Calculations on orthorhombic Ge$_3$SiTi$_2$ (#51) with DFT-r2SCAN yield an imaginary part of the interband dielectric function at 3 eV of 24 and an imaginary part of the interband dielectric function at 5 eV of 19.
Calculations on monoclinic GePt$_2$Sr$_2$ (#15) with DFT-r2SCAN yield an imaginary part of the interband dielectric function at 3 eV of 9.3 and an imaginary part of the interband dielectric function at 5 eV of 7.5.
Calculations on LaHfGe (I4/mmm) with DFT-r2SCAN yield an imaginary part of the interband dielectric function at 0.5 eV of 27, an imaginary part of the interband dielectric function at 0.75 eV of 19, an imaginary part of the interband dielectric function at 1 eV of 16, an imaginary part of the interband dielectric function at 1.25 eV of 19, an imaginary part of the interband dielectric function at 1.5 eV of 20 and an imaginary part of the interband dielectric function at 2 eV of 16.
Calculations on Y4Ni11In20 (C2/m) with DFT-r2SCAN yield an imaginary part of the interband dielectric function at 3 eV of 18 and an imaginary part of the interband dielectric function at 5 eV of 8.5.
With DFT-r2SCAN, we obtain for tetragonal CuGe$_3$Pt$_4$Sr$_2$ (#115) an imaginary part of the interband dielectric function at 3 eV of 9.2 and an imaginary part of the interband dielectric function at 5 eV of 5.5.
Calculations on tetragonal Pt$_5$ScZn$_4$ (#123) with DFT-r2SCAN yield an imaginary part of the interband dielectric function at 3 eV of 11 and an imaginary part of the interband dielectric function at 5 eV of 8.1.
Calculations on ScTa5C6 (C2/m) with DFT-r2SCAN yield an imaginary part of the interband dielectric function at 3 eV of 6.4 and an imaginary part of the interband dielectric function at 5 eV of 15.
Calculations on tetragonal Pd$_6$ScY (#123) with DFT-r2SCAN yield an imaginary part of the interband dielectric function at 0.5 eV of 5.5, an imaginary part of the interband dielectric function at 0.75 eV of 3.3, an imaginary part of the interband dielectric function at 1 eV of 16, an imaginary part of the interband dielectric function at 1.25 eV of 5.9, an imaginary part of the interband dielectric function at 1.5 eV of 7.8 and an imaginary part of the interband dielectric function at 2 eV of 18.